formula, symmetry, case, method, "near-Fermi-level density of states (DOS, window half-width ≈ 0.4 eV) [states/eV per atom]"
Pd12CuSn3, P4/mmm, "Bi substituting for Sn (site 1 of 2), 1 in 6", r²SCAN, 0.635